Calculated properties

r²SCANh gives ordered CaHf0.125Ti1.875O5 [Cm, monoclinic] a formation energy of -3.42 eV per atom. r²SCAN+rVV10 predicts that KNaTiO3 [C2/c, monoclinic] has a magnetic moment of 0.00 μB per atom. PBEsol predicts that URuGa [P-62m, hexagonal] has a magnetic moment of 0.48 μB per atom. r²SCAN+rVV10 predicts that Ba2PdH4 [Pnma, orthorhombic] has a shear modulus of 25 GPa and a Young's modulus of 62 GPa. r²SCAN gives a Ta self-interstitial in D03 Ta3W (remark: with the framework broken) a binding energy of one added Ta atom of -6.93 eV. r²SCAN+U+rVV10 predicts that Cs3Mo2Cl9 [P63/mmc, hexagonal] has a shear modulus of 9 GPa and a Young's modulus of 23 GPa. r²SCAN gives ZnBe2Te3 [Cc, monoclinic] an electronic permittivity by r2SCAN of 7.22. DD-RSH-CAM with spin-orbit coupling predicts that Sr3Al3N5 [P-1, triclinic] has a computed band gap of 3.93 eV. HSE06 gives Zn32Ta15VO72 [P3, trigonal] a computed band gap with spin-orbit coupling of 3.93 eV. r²SCAN+rVV10 gives a Rb2Pb2Te3(010) slab [Pnma, orthorhombic] a surface energy of 0.30 J/m². the study of a defect (r²SCAN, against HSE06's band edges) predicts that Ti-site Pd in CaTi2O5 [Pmmn, orthorhombic] has a defect's formation energy in mid-gap, under the growth that favours it of 2.71 eV and a defect's formation energy in mid-gap on its cheapest site, under the growth that favours it of 2.71 eV. G0W0@r²SCAN, before the exciton gives Ca3Al3N5 [P-1, triclinic] a computed band gap by G0W0, before the exciton of 4.34 eV. r²SCAN predicts that VSe2I2 [C2/m] has a barrier to sliding of 0.28 meV/Å² and a barrier to sliding, at the harder gap if there are two of 0.28 meV/Å². HSE06 predicts that Cs24Pr8Sb15O45(BO3) [P3m1] (remark: 4f levels left out) has a computed band gap of 3.96 eV. r²SCAN+rVV10 predicts that BaGaBi2 [Cccm] has a bulk modulus of 38 GPa. r²SCAN+rVV10 gives K3Ag4Te4 [Pbam] a magnetic moment of 0.00 μB per atom.